First-principles data

Crystal & Symmetry & Functional & μ$_{0M}$ [T] & DOS spin polarization at E$_{F}$ [%] \\
\hline
monoclinic La$_{3}$GaSb & P2$_{1}$/m & r²SCAN+rVV10 & 0.11 & 23 \\
orthorhombic Nb$_{3}$Mn$_{4}$B$_{7}$ & Cmcm & DFT-r2SCAN & 0.59 & 12 \\